DFT results

| compound | system | theory | remark | result |
|---|---|---|---|---|
| W replacing Al at the coincidence heterointerface of Al$_3$Sc(111) and the N-terminated (111) face of TiN | substituting at the most open Al lattice site, areal density one solute per 0.87 nm², 1:4 cell matching, rotation angle 0°, TiN in-plane strains of -3.4% and -3.4% | r²SCAN | not checked against measurements; an idealized interface, with no sites tried inside the TiN; a lower, rearranged form isn't counted | segregation energy from a substitutional site in bulk Al3Sc (negative if bound) -0.12 eV |
| Si substituting for Sc at the coincidence interface of Al3Sc(111) with Si-terminated 3C-SiC(111) | A = 1.16 nm² per solute, coincidence lattice of 4:13 surface meshes, azimuthal rotation 13.9°, SiC strained by 4.1% and 4.1% | r²SCAN | not checked against measurements; an idealized interface, with no sites tried inside the SiC | segregation energy from a substitutional site in bulk Al3Sc (negative if bound) (most stable site) -1.82 eV |
| tantalum substituted for aluminum at the symmetrical Σ11 (113)[1$\bar{1}$0] tilt boundary in Al$_3$Sc with the L1_2 structure | areal solute density 1/1.11 nm⁻² | RPBE | not checked against measurements | segregation energy from a substitutional site in bulk Al3Sc (negative if bound) (most stable site) -0.24 eV |